Formula & Symmetry & Case & Functional & Result \\
\hline
(001) NaCl-type gadolinium mononitride surface & - & 19.7 Å film & GGA-PBEsol & mean NN distance 2.400 Å; height difference between the highest and lowest nuclei in the film 17.13 Å; minimum distance between any two atoms 2.334 Å \\
RbRu2Ge2 & Fddd & (010) surface, 8.0 Å film & GGA-PBE & mean NN distance 2.604 Å; height difference between the highest and lowest nuclei in the film 6.635 Å; minimum distance between any two atoms 2.383 Å \\
(10-10) Ga5AlN6 surface & P31m & 4.8 Å film & r²SCAN & mean NN distance 1.861 Å; height difference between the highest and lowest nuclei in the film 3.243 Å; minimum distance between any two atoms 1.841 Å \\
HfTaSi4 & Pmma & (100) surface, 3.6 Å film & DFT-LDA & mean NN distance 2.465 Å; height difference between the highest and lowest nuclei in the film 2.157 Å; minimum distance between any two atoms 2.382 Å \\
(11-20) RuPdSi4 surface & R-3m & 8.1 Å film & GGA-PBE & mean NN distance 2.430 Å; height difference between the highest and lowest nuclei in the film 6.285 Å; minimum distance between any two atoms 2.358 Å \\
(110) ScCoTe surface & F-43m & 8.4 Å film & GGA-PBEsol & mean NN distance 2.474 Å; height difference between the highest and lowest nuclei in the film 6.586 Å; minimum distance between any two atoms 2.346 Å \\
umangite (Cu3Se2) & - & (100) facet, 12.5 Å film & GGA-PBEsol & mean NN distance 2.356 Å; height difference between the highest and lowest nuclei in the film 12.27 Å; minimum distance between any two atoms 2.299 Å \\
(001) β-gallia surface & C2/m & 5.7 Å film & GGA-PBE & mean NN distance 1.853 Å; height difference between the highest and lowest nuclei in the film 4.656 Å; minimum distance between any two atoms 1.819 Å \\
WMoIn2As2 & C2/m & (100) surface, 4.7 Å film & GGA-PBEsol & mean NN distance 2.734 Å; height difference between the highest and lowest nuclei in the film 3.250 Å; minimum distance between any two atoms 2.668 Å \\
(110) AlFe surface & Pm-3m & 6.0 Å film & GGA-PBEsol & mean NN distance 2.458 Å; height difference between the highest and lowest nuclei in the film 4.307 Å; minimum distance between any two atoms 2.439 Å \\
(010) YAlGe surface & Cmcm & 5.2 Å film & GGA-PBEsol & mean NN distance 2.848 Å; height difference between the highest and lowest nuclei in the film 3.319 Å; minimum distance between any two atoms 2.834 Å \\
(001) PdSn4 surface & Ccce & 9.8 Å film & GGA-PBE & mean NN distance 2.722 Å; height difference between the highest and lowest nuclei in the film 8.406 Å; minimum distance between any two atoms 2.678 Å \\
(0001) C40 tantalum digermanide surface & - & 13.5 Å film & GGA-PBEsol & mean NN distance 2.611 Å; height difference between the highest and lowest nuclei in the film 11.64 Å; minimum distance between any two atoms 2.549 Å \\
NiS & Fm-3m & (110) surface, 9.9 Å film & GGA-PBEsol & mean NN distance 2.240 Å; height difference between the highest and lowest nuclei in the film 8.146 Å; minimum distance between any two atoms 2.183 Å \\
PtPdSi2 & P21/m & (010) surface, 7.1 Å film & GGA-PBEsol & mean NN distance 2.379 Å; height difference between the highest and lowest nuclei in the film 5.290 Å; minimum distance between any two atoms 2.339 Å \\
ordered W0.5Mo0.5Se2 & Pmma & free-standing 2D crystal, 3 layers & PBE+D3(BJ) & mean NN distance 2.532 Å; vertical height h between the lowest and highest atoms 16.16 Å; mean interlayer distance 6.399 Å \\
(100) ordered InSe0.5S0.5 surface & Pmn21 & 6.1 Å film & GGA-PBE & mean NN distance 2.508 Å; height difference between the highest and lowest nuclei in the film 4.657 Å; minimum distance between any two atoms 2.388 Å \\
(100) LaCu2Sn2 surface & P4/nmm & 6.7 Å film & GGA-PBEsol & mean NN distance 2.715 Å; height difference between the highest and lowest nuclei in the film 4.965 Å; minimum distance between any two atoms 2.517 Å \\
CoB (cobalt monoboride) & Pnma & (001) facet, 5.9 Å film & GGA-PBE & mean NN distance 1.889 Å; height difference between the highest and lowest nuclei in the film 4.591 Å; minimum distance between any two atoms 1.716 Å \\
HfZrS2TeSe & - & sheet & GGA-PBE & mean NN distance 2.636 Å; vertical height h between the lowest and highest atoms 3.830 Å; a 7.557 Å; unit cell dimension b 13.04 Å; mean interatomic distance between selenium and its 3 nearest neighbouring atoms 2.696 Å; mean interatomic distance between tellurium and its 3 nearest neighbouring atoms 2.900 Å \\
Cs2S3 (dicesium trisulfide) & Cmc21 & (100) facet, 3.9 Å film & GGA-PBE & mean NN distance 2.562 Å; height difference between the highest and lowest nuclei in the film 3.388 Å; minimum distance between any two atoms 2.086 Å \\
(110) Heusler MnNi2Sb surface & Fm-3m & 4.2 Å film & GGA-PBEsol & mean NN distance 2.484 Å; height difference between the highest and lowest nuclei in the film 2.563 Å; minimum distance between any two atoms 2.455 Å \\
MgO (magnesia) & F-43m & (110) facet, 21.2 Å film & r²SCAN & mean NN distance 1.952 Å; height difference between the highest and lowest nuclei in the film 19.25 Å; minimum distance between any two atoms 1.868 Å \\
ordered W0.5Mo0.5Te2 & Pm & free-standing 2D crystal, 2 layers & PBE+D3(BJ) & mean NN distance 2.734 Å; vertical height h between the lowest and highest atoms 10.95 Å; mean interlayer distance 6.811 Å \\
(100) NbW2Si6 surface & C2/m & 11.9 Å film & GGA-PBE & mean NN distance 2.527 Å; height difference between the highest and lowest nuclei in the film 11.51 Å; minimum distance between any two atoms 2.332 Å \\
(100) SrPd2As2 surface & P4/nmm & 8.8 Å film & GGA-PBEsol & mean NN distance 2.614 Å; height difference between the highest and lowest nuclei in the film 6.981 Å; minimum distance between any two atoms 2.448 Å \\
Sc2YN3 & P-3m1 & (10-10) surface, 11.3 Å film & GGA-PBEsol & mean NN distance 2.134 Å; height difference between the highest and lowest nuclei in the film 9.774 Å; minimum distance between any two atoms 1.987 Å \\
(10-10) MnNbAs2 surface & P-3m1 & 12.4 Å film & GGA-PBE & mean NN distance 2.516 Å; height difference between the highest and lowest nuclei in the film 11.57 Å; minimum distance between any two atoms 2.477 Å \\
(101) L10 NiCu surface & P4/mmm & 6.0 Å film & DFT-LDA & mean NN distance 2.400 Å; height difference between the highest and lowest nuclei in the film 4.042 Å; minimum distance between any two atoms 2.372 Å \\
(101) fct CoPt surface & - & 10.9 Å film & GGA-PBE & mean NN distance 2.597 Å; height difference between the highest and lowest nuclei in the film 8.725 Å; minimum distance between any two atoms 2.553 Å \\
(111) antifluorite magnesium stannide surface & - & 3.9 Å film & GGA-PBE & mean NN distance 2.885 Å; height difference between the highest and lowest nuclei in the film 1.565 Å; minimum distance between any two atoms 2.885 Å \\
(110) MoNiSi surface & F-43m & 7.9 Å film & GGA-PBE & mean NN distance 2.384 Å; height difference between the highest and lowest nuclei in the film 5.957 Å; minimum distance between any two atoms 2.329 Å \\